Sr2CuO2I2 (I4/mmm): calculated and measured properties

Lattice constant a. Experiment gives 4.03 Å (K2NiF4 type). Calculations give 4.034 Å with PBE+D3(BJ).